Simulation summary

According to PBE+D3(BJ), TlGaSeTe (#160) (+1.2% [1-100]/[0001] shear strain) has a mean distance to the nearest neighbour of 2.658 Å, a shortest distance from Ga to its first shell of neighbours of 2.571 Å and a longest distance from Ga to its first shell of neighbours of 2.631 Å. At the LDA level, Te (tellurium) (#65) shows a density of states within about 0.4 eV of the Fermi level of 0.572 states/eV per atom and an energy relative to the P3121 structure of 15.32 meV/atom. At the HSE06 level, TiGeO4 (Cmmm) shows a theoretical smallest direct gap of 2.891 eV. According to GFN1-xTB (tight binding), ZrTi7N8 (#10) (uniaxially strained by +1.2% along [001]) has an energy relative to the unstrained cell of 1.456 meV/atom and a uniaxial stress, positive in tension of 3.444 GPa.